Calculated properties

Within GW (G0W0@PBE), GeSi3 [P3m1] (-1% biaxial strain in the (0001) plane) is found to have a theoretical E_g (direct) of 1.486 eV.